β-Ga$_2$O$_3$ in C2/m, point defect $\mathrm{Nb_{Ga}}$, octahedrally coordinated Ga site, +1 charge state, 1 unpaired electron by r2SCAN → displacement of Nb from the lattice site 0.05 Å